{"compound": "tetragonal Au2Sn3Pb", "space_group": "P-4m2", "method": "PET-OMat-S (machine-learned potential)", "total-energy difference E − E(ordered Pn-3m) [meV per atom]": -7.481}
{"compound": "tetragonal Au2ZnGa3", "space_group": "P4_2/mcm", "method": "PBEsol+D3(BJ)", "remark": "doubtful: it includes the strain energy of another functional's geometry", "total-energy difference E − E(ordered Pn-3m) [meV per atom]": 6.998}